First-principles data

a-InGaZnO4 with interstitial F, site where it relaxes to a fluoride ion in the -1 charge state, d(F–Zn) = 1.98, 2.10, 2.28 Å, EF = EC, μ_F = ½E(F2) by HSE06 (relaxed in HSE06) (remark: a learned potential made the glass; not checked against measurements; one site in one model) → formation energy of the defect in the -1 charge state -3.45 eV
atomic Si adsorbed on Ru(0001) precovered with 11.8 Si per nm², 1.02 nm² cell by rev-vdW-DF2 (remark: this method missed its lab check on clean surfaces; the layer has a lower arrangement that the search missed) → formation energy relative to SiH4(g) and H2(g) -0.78 eV, adsorption energy relative to that on the clean surface (positive = destabilized) 0.47 eV
oxygen vacancy near the interface between a HfO2/SiO2 stack and Si0.75Ge0.25(001) strained to the silicon lattice, 1.3 Å into the amorphous SiO2 from interface 1, the upper (001) face of Si0.75Ge0.25 against SiO2, at a site bonded to 2 Si, Fermi level at the VBM of Si0.75Ge0.25, against O2 molecules by r²SCAN (remark: one site in one model; not checked against measurements) → formation energy, charge state 0 5.83 eV
dmap adsorbed on Al/Cu-terminated θ-CuAl2(101), dmap: 1-dimethylamino-2-propoxide by optB88-vdW//rev-vdW-DF2 (remark: the same calculation in rev-vdW-DF2 missed its lab check) → energy of formation from CH4(g), H2O(g), NH3(g) and H2(g) 2.16 eV
HfH(cyclo[CCHCHCHCH])(NH) adsorbed on Hf/N-terminated HfN(100) by optB88-vdW//rev-vdW-DF2 (remark: the same calculation in rev-vdW-DF2 missed its lab check) → formation energy ΔEf with respect to solid hafnium and gaseous CH4, NH3 and H2 1.69 eV
HCO on the (321) surface of molybdenum precovered with 7.2 chlorine atoms per nm², simulation cell of 1.11 nm² in the surface plane by rev-vdW-DF2 (remark: this method missed its lab check on clean surfaces) → energy of formation from CH4(g), H2O(g) and H2(g) 0.78 eV, adsorption energy relative to that on the clean surface (positive = destabilized) 0.60 eV
an O vacancy in amorphous In-Hf oxide (In:Hf = 5:1), mean over sites, Fermi level at the conduction band minimum, against ½O2 by HSE (remark: a learned potential made the glass; not checked against measurements) → formation energy of the defect in the +2 charge state 2.59 eV
F_i in a-In-Ga-Zn-O (In:Ga:Zn = 1:1:2), at a site where it rests at charge -1 as a fluoride ion, with F bonded to Zn at 2.18 Å, Zn at 2.19 Å, In at 2.35 Å, Zn at 2.37 Å, Fermi level at the conduction band minimum, against ½F2 by DD-PBE0 (remark: a learned potential made the glass; not checked against measurements; one site in one model) → formation energy of the defect in the -1 charge state -3.58 eV
Al(Me-amd)(CH3) adsorbed on Al/Cu-terminated η2-CuAl(001) (axes b < c < a), Me-amd: N,N'-dimethylacetamidinate by RPBE//rev-vdW-DF2 (remark: the same calculation in rev-vdW-DF2 missed its lab check) → formation energy ΔEf with respect to solid aluminum and gaseous CH4, NH3 and H2 4.40 eV
interstitial H near the interface of HfO2/SiO2 on Si(001) (model 2), 0.6 Å into the Si from interface 4, the lower (001) face of Si against SiO2, bonded to 1 O at charge +1, bonded to 1 Hf + 1 Si at charge -1, Fermi level at the VBM of Si, against H2 molecules by r²SCAN (remark: one site in one model; its depth differs with its charge; not checked against measurements) → formation energy, charge state +1 0.07 eV, formation energy, charge state -1 1.37 eV
CCHCC(O)CH2CH2CC on Ir(100) by RPBE//rev-vdW-DF2 (remark: the same calculation in rev-vdW-DF2 missed its lab check) → energy of formation from CH4(g), H2O(g) and H2(g) 10.52 eV
Si-terminated Mo5Si3(110) slab with adsorbed cyclo[CH(SiCl2)CHCHCHCH] by rev-vdW-DF2 (remark: this method missed its lab check) → energy of formation from HCl(g), SiH4(g), CH4(g) and H2(g) 2.09 eV